Simulation summary

the Ba-Pd-Ag compound Ba₆Pd₂Ag [P3̄1m, No. 162] was studied in r²SCAN, where its EFG tensor eigenvalue V_zz for Ba equals -6.11 ×10²¹ V/m², its barium electric field gradient (EFG) asymmetry parameter equals 0.90, its Ba quadrupolar coupling magnitude equals 34.9 MHz, its highest pure quadrupole resonance frequency of barium equals 19.7 MHz, its EFG tensor eigenvalue V_zz for Pd equals -0.44 ×10²¹ V/m² and its palladium electric field gradient (EFG) asymmetry parameter equals 0.00.
Cu₂LaAs₂O₄Te₂ [C2/m, No. 12] was studied in r²SCAN, where its EFG tensor eigenvalue V_zz for La equals -5.90 ×10²¹ V/m², its lanthanum electric field gradient (EFG) asymmetry parameter equals 0.13, its La quadrupolar coupling magnitude equals 29.4 MHz, its highest pure quadrupole resonance frequency of lanthanum equals 6.29 MHz, its EFG tensor eigenvalue V_zz for Cu equals 1.29 ×10²¹ V/m² and its copper electric field gradient (EFG) asymmetry parameter equals 0.92.
the Ti-Nb-Zn compound Ti₃NbZn₂ [Cmmm, No. 65] was studied in r²SCAN, where its EFG tensor eigenvalue V_zz for Nb equals -2.12 ×10²¹ V/m², its niobium electric field gradient (EFG) asymmetry parameter equals 0.84, its Nb quadrupolar coupling magnitude equals 16.4 MHz and its highest pure quadrupole resonance frequency of niobium equals 2.57 MHz.
the cesium magnesium indium antimonide Cs₂MgInSb₂ [Ibam, No. 72] was studied in r2SCAN+rVV10, where its EFG tensor eigenvalue V_zz for Cs equals 0.55 ×10²¹ V/m², its cesium electric field gradient (EFG) asymmetry parameter equals 0.13, its Cs quadrupolar coupling magnitude equals 0.046 MHz, its highest pure quadrupole resonance frequency of cesium equals 0.010 MHz, its EFG tensor eigenvalue V_zz for Mg equals -0.21 ×10²¹ V/m² and its magnesium electric field gradient (EFG) asymmetry parameter equals 0.04.
Within r²SCAN, the bismuth indium fluoride BiInF₄ [I4₁/amd, No. 141] is found to have an EFG tensor eigenvalue V_zz for Bi of 1.14 ×10²¹ V/m², a bismuth electric field gradient (EFG) asymmetry parameter of 0.00, a Bi quadrupolar coupling magnitude of 11.6 MHz, a highest pure quadrupole resonance frequency of bismuth of 1.94 MHz, an EFG tensor eigenvalue V_zz for In of 1.62 ×10²¹ V/m² and an indium electric field gradient (EFG) asymmetry parameter of 0.00.
Within r²SCAN, monoclinic Pt₂LaGe₂ [P2₁/c, No. 14] is found to have an EFG tensor eigenvalue V_zz for La of -3.32 ×10²¹ V/m², a lanthanum electric field gradient (EFG) asymmetry parameter of 0.48, a La quadrupolar coupling magnitude of 16.5 MHz and a highest pure quadrupole resonance frequency of lanthanum of 3.46 MHz.
Within r2SCAN+rVV10, the sodium holmium selenide NaHoSe₂ [R3̄m, No. 166] is found to have an EFG tensor eigenvalue V_zz for Na of -0.107 ×10²¹ V/m², a sodium electric field gradient (EFG) asymmetry parameter of 0.00, a Na quadrupolar coupling magnitude of 0.269 MHz, a highest pure quadrupole resonance frequency of sodium of 0.135 MHz, an EFG tensor eigenvalue V_zz for Se of -0.009 ×10²¹ V/m² and a selenium electric field gradient (EFG) asymmetry parameter of 0.00.
the Y-Pd-Cu-Ga compound YPdCu₂Ga₄ [R3̄m, No. 166] was studied in r²SCAN, where its EFG tensor eigenvalue V_zz for Y equals -0.81 ×10²¹ V/m², its yttrium electric field gradient (EFG) asymmetry parameter equals 0.00, its EFG tensor eigenvalue V_zz for Pd equals -3.71 ×10²¹ V/m², its palladium electric field gradient (EFG) asymmetry parameter equals 0.00, its Pd quadrupolar coupling magnitude equals 59.2 MHz and its highest pure quadrupole resonance frequency of palladium equals 17.8 MHz.
the thallium bismuth mercury chloride TlBiHgCl₆ [P3̄1c, No. 163] was studied in r2SCAN+rVV10, where its EFG tensor eigenvalue V_zz for Cl equals -9.58 ×10²¹ V/m², its chlorine electric field gradient (EFG) asymmetry parameter equals 0.35, its Cl quadrupolar coupling magnitude equals 18.9 MHz and its highest pure quadrupole resonance frequency of chlorine equals 9.66 MHz.
Within r²SCAN, KMgCl₃·6H₂O [C2/c, No. 15] is found to have an EFG tensor eigenvalue V_zz for K of 0.23 ×10²¹ V/m², a potassium electric field gradient (EFG) asymmetry parameter of 0.54, a K quadrupolar coupling magnitude of 0.338 MHz, a highest pure quadrupole resonance frequency of potassium of 0.177 MHz, an EFG tensor eigenvalue V_zz for Mg of 0.21 ×10²¹ V/m² and a magnesium electric field gradient (EFG) asymmetry parameter of 0.43.
the Ba-Sr-Mg compound BaSr₂Mg [I4/mmm, No. 139] was studied in r²SCAN, where its EFG tensor eigenvalue V_zz for Ba equals 0.12 ×10²¹ V/m², its barium electric field gradient (EFG) asymmetry parameter equals 0.00, its Ba quadrupolar coupling magnitude equals 0.668 MHz, its highest pure quadrupole resonance frequency of barium equals 0.334 MHz, its EFG tensor eigenvalue V_zz for Mg equals 0.26 ×10²¹ V/m² and its magnesium electric field gradient (EFG) asymmetry parameter equals 0.00.
the Sr-Zn-Al compound Sr₂ZnAl₂ [Immm, No. 71] was studied in r²SCAN, where its EFG tensor eigenvalue V_zz for Sr equals 3.76 ×10²¹ V/m², its strontium electric field gradient (EFG) asymmetry parameter equals 0.34, its Sr quadrupolar coupling magnitude equals 27.7 MHz, its highest pure quadrupole resonance frequency of strontium equals 4.57 MHz, its EFG tensor eigenvalue V_zz for Zn equals 3.78 ×10²¹ V/m² and its zinc electric field gradient (EFG) asymmetry parameter equals 0.03.
SrPd2Al9 [I41/amd] was studied in r²SCAN, where its EFG tensor eigenvalue V_zz for Sr equals -0.79 ×10²¹ V/m², its strontium electric field gradient (EFG) asymmetry parameter equals 0.00, its Sr quadrupolar coupling magnitude equals 5.85 MHz, its highest pure quadrupole resonance frequency of strontium equals 0.975 MHz, its EFG tensor eigenvalue V_zz for Pd equals 1.66 ×10²¹ V/m² and its palladium electric field gradient (EFG) asymmetry parameter equals 0.85.
VNa₃O₃Se [R3c, No. 161] was studied in r²SCAN, where its EFG tensor eigenvalue V_zz for Se equals 12.4 ×10²¹ V/m² and its selenium electric field gradient (EFG) asymmetry parameter equals 0.00.
Ba4PbF10 [I4/mmm] was studied in r²SCAN, where its EFG tensor eigenvalue V_zz for Pb equals 4.05 ×10²¹ V/m² and its lead electric field gradient (EFG) asymmetry parameter equals 0.00.
Within r²SCAN, double perovskite RuYSr₂O₆ is found to have an EFG tensor eigenvalue V_zz for Sr of -4.33 ×10²¹ V/m², a strontium electric field gradient (EFG) asymmetry parameter of 0.46, a Sr quadrupolar coupling magnitude of 31.9 MHz, a highest pure quadrupole resonance frequency of strontium of 5.23 MHz, an EFG tensor eigenvalue V_zz for Y of 0.93 ×10²¹ V/m² and an yttrium electric field gradient (EFG) asymmetry parameter of 0.52.
Y₂H₂BrCl₃ [P3m1, No. 156] was studied in r2SCAN+rVV10, where its EFG tensor eigenvalue V_zz for Br equals 5.45 ×10²¹ V/m², its bromine electric field gradient (EFG) asymmetry parameter equals 0.00, its Br quadrupolar coupling magnitude equals 40.7 MHz and its highest pure quadrupole resonance frequency of bromine equals 20.3 MHz.
VS4I [P-1] was studied in r2SCAN+rVV10, where its EFG tensor eigenvalue V_zz for I equals 91.9 ×10²¹ V/m², its iodine electric field gradient (EFG) asymmetry parameter equals 0.06, its I quadrupolar coupling magnitude equals 1529 MHz and its highest pure quadrupole resonance frequency of iodine equals 458 MHz.
C₅H₁₁CuN₃O₃ [P1̄, No. 2] was studied in r2SCAN+rVV10, where its EFG tensor eigenvalue V_zz for Cu equals -5.69 ×10²¹ V/m², its copper electric field gradient (EFG) asymmetry parameter equals 0.34, its Cu quadrupolar coupling magnitude equals 30.2 MHz and its highest pure quadrupole resonance frequency of copper equals 15.4 MHz.
the Y-Co-Al compound Y₃Co₂Al₅ [P4/mbm, No. 127] was studied in r²SCAN, where its EFG tensor eigenvalue V_zz for Co equals 1.21 ×10²¹ V/m², its cobalt electric field gradient (EFG) asymmetry parameter equals 0.05, its Co quadrupolar coupling magnitude equals 12.3 MHz and its highest pure quadrupole resonance frequency of cobalt equals 2.64 MHz.
Al₂MgSi₆O₁₆ [P1, No. 1] was studied in r²SCAN, where its EFG tensor eigenvalue V_zz for Mg equals -1.50 ×10²¹ V/m², its magnesium electric field gradient (EFG) asymmetry parameter equals 0.32, its Mg quadrupolar coupling magnitude equals 7.20 MHz and its highest pure quadrupole resonance frequency of magnesium equals 2.12 MHz.
Within r²SCAN, the Sr-Ag-Sn compound SrAgSn₄ [P2₁/m, No. 11] is found to have an EFG tensor eigenvalue V_zz for Sr of 1.25 ×10²¹ V/m², a strontium electric field gradient (EFG) asymmetry parameter of 0.08, a Sr quadrupolar coupling magnitude of 9.24 MHz, a highest pure quadrupole resonance frequency of strontium of 1.54 MHz, an EFG tensor eigenvalue V_zz for Ag of 1.10 ×10²¹ V/m² and a silver electric field gradient (EFG) asymmetry parameter of 0.90.
Within r2SCAN+rVV10, Sr3Te2Se [Immm] is found to have an EFG tensor eigenvalue V_zz for Te of 1.66 ×10²¹ V/m², a tellurium electric field gradient (EFG) asymmetry parameter of 0.29, an EFG tensor eigenvalue V_zz for Se of -2.09 ×10²¹ V/m² and a selenium electric field gradient (EFG) asymmetry parameter of 0.53.
Within r²SCAN, the strontium cerium osmium oxide Sr₂CeOsO₆ [P2₁/c, No. 14] is found to have an EFG tensor eigenvalue V_zz for Sr of -4.70 ×10²¹ V/m², a strontium electric field gradient (EFG) asymmetry parameter of 0.48, a Sr quadrupolar coupling magnitude of 34.7 MHz and a highest pure quadrupole resonance frequency of strontium of 5.67 MHz.
Within r²SCAN, Pd₃NiZrHf₂As₄ [Pm, No. 6] is found to have an EFG tensor eigenvalue V_zz for Zr of -3.65 ×10²¹ V/m², a zirconium electric field gradient (EFG) asymmetry parameter of 0.22, a Zr quadrupolar coupling magnitude of 15.5 MHz, a highest pure quadrupole resonance frequency of zirconium of 4.61 MHz, an EFG tensor eigenvalue V_zz for Ni of -1.07 ×10²¹ V/m² and a nickel electric field gradient (EFG) asymmetry parameter of 0.72.
the Sc-Ti-Rh compound ScTiRh₂ [P4/mmm, No. 123] was studied in r²SCAN, where its EFG tensor eigenvalue V_zz for Sc equals -1.63 ×10²¹ V/m², its scandium electric field gradient (EFG) asymmetry parameter equals 0.00, its Sc quadrupolar coupling magnitude equals 8.70 MHz, its highest pure quadrupole resonance frequency of scandium equals 1.86 MHz, its EFG tensor eigenvalue V_zz for Ti equals -0.22 ×10²¹ V/m² and its titanium electric field gradient (EFG) asymmetry parameter equals 0.00.
Hf2FePd [P4/mmm] was studied in r²SCAN, where its EFG tensor eigenvalue V_zz for Pd equals -6.23 ×10²¹ V/m², its palladium electric field gradient (EFG) asymmetry parameter equals 0.00, its Pd quadrupolar coupling magnitude equals 99.4 MHz and its highest pure quadrupole resonance frequency of palladium equals 29.8 MHz.
Within r²SCAN, the rhodium indium arsenide Rh₄InAs₃ [Imm2, No. 44] is found to have an EFG tensor eigenvalue V_zz for In of 8.81 ×10²¹ V/m², an indium electric field gradient (EFG) asymmetry parameter of 0.94, an In quadrupolar coupling magnitude of 164 MHz and a highest pure quadrupole resonance frequency of indium of 25.3 MHz.
CuYSbO [P4/nmm, No. 129] was studied in r²SCAN, where its EFG tensor eigenvalue V_zz for Sb equals -20.7 ×10²¹ V/m², its antimony electric field gradient (EFG) asymmetry parameter equals 0.00, its Sb quadrupolar coupling magnitude equals 271 MHz, its highest pure quadrupole resonance frequency of antimony equals 81.3 MHz, its EFG tensor eigenvalue V_zz for O equals 1.08 ×10²¹ V/m² and its oxygen electric field gradient (EFG) asymmetry parameter equals 0.00.
the Sr-Pt-Al compound SrPtAl₃ [Pnma, No. 62] was studied in r²SCAN, where its EFG tensor eigenvalue V_zz for Sr equals 5.32 ×10²¹ V/m², its strontium electric field gradient (EFG) asymmetry parameter equals 0.35, its Sr quadrupolar coupling magnitude equals 39.2 MHz and its highest pure quadrupole resonance frequency of strontium equals 6.47 MHz.
Na₂CsSbS₄ [I4̄2m, No. 121] was studied in r2SCAN+rVV10, where its EFG tensor eigenvalue V_zz for Cs equals -2.24 ×10²¹ V/m², its cesium electric field gradient (EFG) asymmetry parameter equals 0.00, its Cs quadrupolar coupling magnitude equals 0.185 MHz, its highest pure quadrupole resonance frequency of cesium equals 0.040 MHz, its EFG tensor eigenvalue V_zz for Na equals 1.30 ×10²¹ V/m² and its sodium electric field gradient (EFG) asymmetry parameter equals 0.00.
Within r²SCAN, the Rh-Ir compound RhIr₂ [P4/mmm, No. 123] is found to have an EFG tensor eigenvalue V_zz for Rh of -0.54 ×10²¹ V/m² and a rhodium electric field gradient (EFG) asymmetry parameter of 0.00.